Calculated properties

With HSE06 ΔSCF on r2SCAN geometries, we obtain for an O atom (neighbours Ga at 1.89 Å (which has 4 O), Ga at 1.90 Å (4 O), In at 2.28 Å (6 O)) in amorphous InGaZnO₄ (quenched sample no. 5, free of defects) (remark: not checked against measurements; a learned potential made the glass) an EB(O 1s) − ⟨EB(O 1s, defect-free film)⟩ of 0.22 eV.

With r2SCAN ΔSCF on r2SCAN+rVV10 geometries, we obtain for an O atom (in C6H20Hf2N3O3; bonded to 2 Hf) of the adsorbed product of the step Hf-O-H* + Hf(NMe2)4 → Hf-O-Hf(NMe2)3* + HNMe2 (earlier: HfCl4 binds at O-H and loses Cl as HCl, then H2O replaces the grafted group's Cl with OH, releasing HCl (three times)) on α-cristobalite SiO₂(101) with 4.9 Q³ silanols/nm² (areal coverage of 0.61 per square nanometer) (remark: not checked against measurements; the product may have lower forms) an O 1s CLS relative to O coordinated to 2 H in an isolated H₂O molecule of -4.38 eV, an O 1s XPS shift due to initial-state effects, relative to O with 2 bonded H neighbors in H₂O vapor of -0.69 eV and a final-state contribution to the O 1s core-level shift relative to O bonded to 2 H in gas-phase H₂O of -3.69 eV.